DFT results

r²SCAN+U gives FeHfSbO6 (space group P42nm) (temperature: 600 K) a lattice thermal conductivity of 5.6 W/m-K, an isotopically pure lattice thermal conductivity of 5.6 W/m-K, a κL at 100 nm grain size of 4.1 W/m-K, a lattice thermal diffusivity of 1.7 mm²/s, a CV of 3.28 MJ/(m³ K) and an anharmonic phonon line width in % of frequency (heat-capacity-weighted average) of 3.3.

r²SCAN+rVV10 predicts that γ-PdCl2 (space group P21/c) (at 600 K) has a lattice thermal conductivity of 2.3 W/m-K, an isotopically pure lattice thermal conductivity of 2.3 W/m-K, a κL at 100 nm grain size of 2.0 W/m-K, a lattice thermal diffusivity of 1.2 mm²/s, a CV of 1.87 MJ/(m³ K) and an anharmonic phonon line width in % of frequency (heat-capacity-weighted average) of 3.1.

r2SCAN gives MgAuF5 (space group P-1) (temperature: 300 K) an a-axis lattice thermal conductivity of 5.1 W/m-K, a κL,b of 4.6 W/m-K and a κL,c of 4.6 W/m-K.

r2SCAN predicts that moganite (SiO2) (space group C2/c) (temperature: 300 K) has an a-axis lattice thermal conductivity of 7.5 W/m-K, a κL,b of 3.5 W/m-K and a κL,c of 6.7 W/m-K. As measured, SiO2 (quartz, P3121) has a thermal conductivity of 13 W/(m K) (single crystal, along c, approximate value). As measured, SiO2 (α-quartz, P3121) has a thermal conductivity of 6.2 W/(m K) (single crystal, in the basal plane, 293 K).

r2SCAN predicts that SrEr2S4 (space group Pnma) (temperature: 600 K) has a lattice thermal conductivity of 1.3 W/m-K, an isotopically pure lattice thermal conductivity of 1.4 W/m-K, a κL at 100 nm grain size of 1.1 W/m-K, a lattice thermal diffusivity of 0.80 mm²/s, a CV of 1.69 MJ/(m³ K) and an anharmonic phonon line width in % of frequency (heat-capacity-weighted average) of 4.5.

r²SCAN+rVV10 gives Sr2Ca3As4 (space group P21/c) (temperature: 300 K) an a-axis lattice thermal conductivity of 1.5 W/m-K, a κL,b of 1.6 W/m-K and a κL,c of 1.6 W/m-K.

r²SCAN+rVV10 gives BaGd2Te4 (space group Pnma) (temperature: 300 K) an a-axis lattice thermal conductivity of 0.95 W/m-K, a κL,b of 2.3 W/m-K and a κL,c of 1.2 W/m-K.

r2SCAN gives Li3AlN2 (space group Ia-3) (temperature: 300 K) a lattice thermal conductivity of 12 W/m-K, an isotopically pure lattice thermal conductivity of 13 W/m-K, a κL at 100 nm grain size of 8.5 W/m-K, a lattice thermal diffusivity of 3.9 mm²/s, a CV of 3.12 MJ/(m³ K) and an anharmonic phonon line width in % of frequency (heat-capacity-weighted average) of 1.3.